Computed values

With r2SCAN, we obtain for Al in contact with HfO2 (remark: a learned potential made the glass; this method failed a lab check: effective work function on HfO₂) a metal gate effective work function of 3.406 eV.
Calculations on Be0.9Ga0.1O1.05/GaN with dielectric-dependent PBE0 (remark: a learned potential made the glass) yield a calculated band-gap energy of the gate insulator of 7.446 eV.
With r²SCAN+rVV10 with HSE06 band edges, we obtain for the Ta2O5(100)/cubic ZnS(110) heterointerface a valence band offset of Ta2O5 with respect to ZnS of -2.31 eV and a conduction band offset of Ta2O5 with respect to ZnS of -1.02 eV.
With r²SCAN+rVV10, we obtain for I41/amd Mo2N(001) on P4/nmm SrTiN2(001) (remark: this method failed a lab check: work of separation) a work of separation of 1.28 J/m².
With r²SCAN+rVV10 with HSE06 band edges, we obtain for the AgAlSe2(101)/NbFeSb(110) heterointerface a valence band offset of AgAlSe2 with respect to NbFeSb of -0.98 eV and a conduction band offset of AgAlSe2 with respect to NbFeSb of 0.07 eV.
With r²SCAN+rVV10 with HSE06 band edges, we obtain for the rhombohedral GeTe(11-20)/As2Se3(010) heterointerface a valence band offset of GeTe with respect to As2Se3 of 1.13 eV and a conduction band offset of GeTe with respect to As2Se3 of -0.13 eV.
With r2SCAN, we obtain for amorphous SiO2/largely crystalline HfO2 with a layer of Eu-Ga oxide containing 75% Eu and 25% Ga (remark: a learned potential made the glass) a change in threshold voltage of -0.338 V, an added thickness of 2.546 Å and an energy per cation with respect to the bulk crystalline oxide of -0.088 eV.
Calculations on Si0.34375Ge0.625Sn0.03125/Ge0.875Sn0.125 on Ge(110) with HSE06 + spin-orbit coupling yield a conduction band offset of Ge0.875Sn0.125 with respect to Si0.34375Ge0.625Sn0.03125 of -0.170 eV, a valence band offset of Si0.34375Ge0.625Sn0.03125 with respect to Ge0.875Sn0.125 of -0.457 eV, a calculated band gap Eg of Si0.34375Ge0.625Sn0.03125 of 0.893 eV and a calculated band gap Eg of Ge0.875Sn0.125 of 0.266 eV.